{"compound": "ordered Sn₀.₁₂₅Si₀.₈₇₅", "space_group": "P4̄3m, cubic", "system": "-1% biaxial strain in the (001) plane", "method": "PBE", "cell volume per atom [Å³ per atom]": 22}